{"formula": "amorphous In-Ga oxide (In:Ga = 2:1)", "case": "In atom (with a share of the trapped electrons; neighbours O at 2.08, 2.15, 2.27 and 2.33 Å; nearest metal In at 2.83 Å; 1.94 Å from the defect) at an O vacancy (charge 0; the missing O was bonded to 2 In and 1 Ga; nearest metals In at 1.7 Å, In at 1.9 Å, Ga at 2.0 Å, In at 3.6 Å and In at 3.8 Å)", "xc": "r²SCAN ΔSCF", "remark": "not checked against measurements; a learned potential made the glass", "EB(In 3d) − ⟨EB(In 3d, defect-free film)⟩ [eV]": -0.52}
{"formula": "amorphous In2O3", "case": "nearest metal to an H on metal at an O vacancy holding one H (charge -1; with two electrons trapped on metals)", "xc": "LAK ΔSCF on r²SCAN geometries", "remark": "not checked against measurements; a learned potential made the glass; without the cell's charged background, about 0.2 eV higher per unit of positive charge; most sites may ionize in a larger cell; some sites aren't minima in HSE06; some sites include a lasting rearrangement of the glass; most sites are probably less stable than at charge +1", "In 3d ⟨ΔEb⟩ over 9 In sites (zero at the mean In binding energy of the film without defects) [eV]": -0.09, "lowest shift in In 3d core-electron binding energy (ΔCEBE) among 9 indium sites, measured from the indium mean in the defect-free film [eV]": -0.46, "highest indium 3d binding-energy shift among the 9 sites occupied by indium, with that element's mean in the defect-free film taken as zero [eV]": 0.20, "In 3d core-level binding energy shift relative to the In average in the defect-free film, averaged over the 4 sites bonded to 4 O and 1 H [eV]": 0.02, "In 3d core-level binding energy shift relative to the In average in the defect-free film, averaged over the 4 sites bonded to 5 O and 1 H [eV]": -0.21}
{"formula": "amorphous Al2O3 on amorphous InGaZnO4", "case": "In atom (bonded to 1 H at 1.92 Å and 5 O at 2.06 to 2.40 Å; bonded to the added H; 6.3 Å into the amorphous InGaZnO4 from the interface) at an O vacancy with added 2 H (charge +2; 6.8 Å into the amorphous InGaZnO4 from the interface) in a stack", "xc": "PBEsol ΔSCF on HSE06 geometries", "remark": "atoms' shifts narrowly missed their lab check; one small model of the interface; includes a wider rearrangement of the stack; atoms move off their sites", "In 3d BE shift (reference: mean peak position inside the amorphous InGaZnO4, defect absent) [eV]": 0.76, "ΔE_init(In 3d) relative to the mean binding energy inside defect-free a-InGaZnO4 [eV]": 0.85, "core-hole relaxation contribution to the In 3d chemical shift vs. the defect-free a-InGaZnO4 interior average [eV]": -0.09}
{"formula": "amorphous In-Ga-Zn oxide (In:Ga:Zn = 5:1:3)", "case": "In atom (neighbours O at 2.04, 2.20, 2.21, 2.35 and 2.43 Å; H at 1.89 Å; nearest metal Zn at 3.18 Å; 1.89 Å from the defect) at an O vacancy with one H 3.7 Å away (charge +1; as H on metal; the missing O was bonded to 3 In and 1 Zn; the metals nearest to the vacant site are Zn at 1.6 Å, In at 2.1 Å, In at 2.6 Å, Zn at 3.0 Å and In at 3.0 Å)", "xc": "HSE06 ΔSCF on r²SCAN geometries", "remark": "not checked against measurements; a learned potential made the glass; without the cell's charged background, about 0.2 eV higher per unit of positive charge", "EB(In 3d) − ⟨EB(In 3d, defect-free film)⟩ [eV]": 0.13}
{"formula": "a-InGaZnO (In:Ga:Zn = 4:1:1)", "case": "In atom (with a share of the trapped electrons; neighbours O at 2.14, 2.26, 2.31 and 2.35 Å; nearest metal In at 3.37 Å; 4.13 Å from the defect) at interstitial H (charge -1; as a hydroxyl; nearest metals Zn at 2.3 Å, In at 2.6 Å, In at 2.6 Å, Zn at 2.9 Å and In at 3.0 Å)", "xc": "r²SCAN ΔSCF", "remark": "not checked against measurements; a learned potential made the glass; it may ionize in a larger cell; metals trap two of the electrons, and in HSE06 such forms are almost never as stable as charge +1; without the cell's charged background, about 0.2 eV higher per unit of positive charge", "EB(In 3d) − ⟨EB(In 3d, defect-free film)⟩ [eV]": -0.92}
{"formula": "a-InGaZnO (In:Ga:Zn = 3:1:1)", "case": "In atom (neighbours O at 2.09, 2.11, 2.12, 2.16, 2.19 and 2.29 Å; nearest metal Zn at 3.25 Å; 2.58 Å from the defect) at interstitial H (charge +1; as a hydroxyl; nearest metals In at 2.6 Å, In at 2.6 Å, In at 2.6 Å, Ga at 2.7 Å and In at 2.8 Å)", "xc": "LAK ΔSCF on r²SCAN geometries", "remark": "not checked against measurements; a learned potential made the glass; includes a lasting rearrangement of the glass; without the cell's charged background, about 0.2 eV higher per unit of positive charge", "EB(In 3d) − ⟨EB(In 3d, defect-free film)⟩ [eV]": 0.04}
{"formula": "a-InGaZnO (In:Ga:Zn = 10:1:1)", "case": "In atom (neighbours O at 2.12, 2.13, 2.13 and 2.15 Å; H at 1.95 Å; nearest metal In at 3.33 Å; 1.95 Å from the defect) at an O vacancy holding one H (charge +1; as H on metal; the missing O was bonded to 4 In; nearest metals In at 2.1 Å, In at 2.1 Å, In at 2.5 Å, In at 2.9 Å and Zn at 3.7 Å)", "xc": "LAK ΔSCF on r²SCAN geometries", "remark": "not checked against measurements; a learned potential made the glass; without the cell's charged background, about 0.2 eV higher per unit of positive charge", "EB(In 3d) − ⟨EB(In 3d, defect-free film)⟩ [eV]": 0.42}
{"formula": "a-InGaZnO (In:Ga:Zn = 1:3:2)", "case": "In atom (with a share of the trapped electrons; neighbours O at 2.17, 2.24, 2.31, 2.40 and 2.61 Å; nearest metal Zn at 2.62 Å; 2.95 Å from the defect) at interstitial H (charge -1; as a hydroxyl; nearest metals Zn at 2.4 Å, Ga at 2.4 Å, In at 2.7 Å, Zn at 2.8 Å and Zn at 2.8 Å)", "xc": "HSE06 ΔSCF on r²SCAN geometries", "remark": "not checked against measurements; a learned potential made the glass; metals trap two of the electrons, and in HSE06 such forms are almost never as stable as charge +1; without the cell's charged background, about 0.2 eV higher per unit of positive charge", "EB(In 3d) − ⟨EB(In 3d, defect-free film)⟩ [eV]": -0.69}